Simulation summary

Si6Ge5Sn (space group Pm), Al substituting for Si (site 4 of 6), 1 in 24 by DFT (r2SCAN) => substitutional energy 0.56 eV
trigonal V₂Ru (10-10) (space group P-3m1, #164), 10.7 Å film by hybrid DFT (HSE06) => electronic DOS in a window of about ±0.2 eV centered on the Fermi energy 0.664 states/eV per atom
monoclinic BaAu₁₂ (space group C2/m, #12) by hybrid DFT (HSE06) => electronic DOS in a window of about ±0.4 eV centered on the Fermi energy 0.205 states/eV per atom
cubic BaIr₂ (001) (space group P4₃32, #212), 10.0 Å film by hybrid DFT (HSE06) => WF 3.33 eV
trigonal BaFeS₂O₈ (space group P-3, #147), neutral Cuᵢ center, 36-atom cell, from the pure elements by DFT-PBEsol => defect formation enthalpy ΔHf 2.77 eV
Cs2NaFeBr6 (space group I4/mmm), neutral He interstitial, 30-atom cell, from the pure elements by DFT (r2SCAN) (remark: not the ground state; doubtful) => defect formation enthalpy ΔHf 0.39 eV
HfIrRhSn (space group I-4m2) by vdW-DF2 (remark: doubtful) => electronic DOS in a window of about ±0.4 eV centered on the Fermi energy 0.477 states/eV per atom
monoclinic AlBiS₂ (space group C2/m, #12) by hybrid DFT (HSE06) (remark: doubtful) => electronic DOS in a window of about ±0.4 eV centered on the Fermi energy 0.119 states/eV per atom